Computed values

SevenNet-l3i5 (machine-learned potential) gives monoclinic Sc6O3N2 (C2/m) a ΔHf of -2.39 eV per atom. MACE-MPA-0 (machine-learned potential) gives orthorhombic IrGaGe2 (Cmcm) a ΔHf of -0.24 eV per atom. MACE-MPA-0 (machine-learned potential) gives orthorhombic Ir5Rh4 (Immm) a ΔHf of -0.01 eV per atom. GGA-PBEsol gives Ti3Ni2Pt2Bi4 (C2) a ΔHf of -0.39 eV per atom. WC gives orthorhombic Ni3Fe5 (Cmmm) (remark: doubtful: it includes the strain energy of another functional's geometry) a ΔHf of -0.01 eV per atom. HSE predicts that tetragonal Nb8Mn (I4/mmm) (remark: doubtful: it includes the strain energy of another functional's geometry) has a ΔHf of 0.17 eV per atom. PET-MAD-S 1.6 (machine-learned potential) gives monoclinic FrCsAu6Se4 (C2/m) a ΔHf of -0.51 eV per atom. GGA-PBEsol predicts that CaPt6B2 (P6/mmm) has a ΔHf of -0.56 eV per atom. GGA-PBEsol gives monoclinic Mg4NbSbAs6 (Cm) a ΔHf of -0.18 eV per atom. PET-MAD-S 1.6 (machine-learned potential) gives V6W5Mo (Immm) a ΔHf of -0.13 eV per atom. GGA-PBEsol gives orthorhombic SnPtS2Te2 (Imm2) a ΔHf of -0.29 eV per atom. GGA-PBEsol gives tetragonal Ti4AgZn (P4/mmm) a ΔHf of -0.13 eV per atom. GGA-PBEsol predicts that Ba2SnP2 (P21/c) has a ΔHf of -0.85 eV per atom. optB88-vdW gives monoclinic TaW4S8Se2 (Cm) (remark: doubtful: it includes the strain energy of another functional's geometry) a ΔHf of -0.98 eV per atom. r²SCAN predicts that Cs2Rh2Se3S (Cm) has a ΔHf of -0.83 eV per atom. r²SCAN gives tetragonal Nb4VGe3 (I4/mcm) a ΔHf of -0.55 eV per atom. mBEEF predicts that monoclinic PdNi5Te3Se5 (Cm) (remark: doubtful: it includes the strain energy of another functional's geometry) has a ΔHf of -0.27 eV per atom. AM05 gives monoclinic MnFeAu4Pd3 (Cm) (remark: doubtful: it includes the strain energy of another functional's geometry) a ΔHf of -0.08 eV per atom. r²SCAN predicts that triclinic RbSe3 (P-1) has a ΔHf of -0.62 eV per atom. r²SCAN predicts that monoclinic FrLiAg2S2 (C2/m) has a ΔHf of -0.75 eV per atom. r2SCAN+rVV10 predicts that rhombohedral InAl4As2Sb3 (R3m) has a ΔHf of -0.31 eV per atom. r²SCAN gives monoclinic Al5GaNP3As2 (Pm) a ΔHf of -0.62 eV per atom. PET-OMAD-S+D3(BJ) (machine-learned potential) gives monoclinic Te4As3PS2 (Cm) a ΔHf of -0.07 eV per atom. r²SCAN predicts that monoclinic aluminium niobate has a ΔHf of -3.16 eV per atom. N12 gives orthorhombic Cs2Zn7CdP2As4 (Fmm2) a ΔHf of -0.25 eV per atom. PET-OMat-S (machine-learned potential) gives Y3Pd2Ga3Ge (P-62m) a ΔHf of -0.77 eV per atom. GGA-PBEsol predicts that monoclinic Li2MgZrSe3S (Pm) has a ΔHf of -1.35 eV per atom. rVV10 gives monoclinic TaMo3Se4S2Te2 (Cm) a ΔHf of -0.59 eV per atom. MACE-MPA-0 (machine-learned potential) gives tetragonal BaFeP (P4/nmm) a ΔHf of -0.76 eV per atom. PET-MAD-S 1.6 (machine-learned potential) predicts that tetragonal Sr2Pd3CuZn4 (P-4m2) has a ΔHf of -0.50 eV per atom. MS0 gives tetragonal SrCaZn2Cl8 (I-4) a ΔHf of -1.90 eV per atom. r²SCAN gives tetragonal Sc4LiAg3Se8 (I-4) a ΔHf of -1.38 eV per atom.